Task: estimate the DFT-HSE06 result for a defect pair of antisite Si on the C sublattice and a vanadium-on-Si substitution in 4H-SiC in P63mc, no. 186 (4H polytype, charge 0, spin 1/2, on the quasi-cubic site of C and the quasi-cubic site of Si, about C1 symmetry, nucleus: Si with 4 C at 1.86 to 1.94 Å, 2.68 Å from the atom with the most spin) (remark: the isotropic part lacks core polarization).
Answer: ²⁹Si principal hyperfine coupling constant (smallest in magnitude) -23.4 MHz, intermediate-magnitude principal value of the ²⁹Si hyperfine tensor -24.2 MHz and silicon-29 hyperfine interaction along the principal axis of strongest coupling -26.5 MHz